Computed values

diffusion of the pair of substitutional O and a vacancy on N sites along the Σ5 (310)[001] symmetric tilt grain boundary in rock-salt TiN
functional: r2SCAN meta-GGA
remark: not checked against measurements
segregation energy relative to the same defect in bulk TiN (negative = favourable): -1.00 eV